Calculated properties

- Cl₃FLi₄ (Pm-3m): PET-OMAD-S (machine-learned potential) (remark: doubtful: the cell and its end members may not have kept one structure) mixing energy relative to LiF and LiCl in the Fm-3m structure 108.6 meV atom⁻¹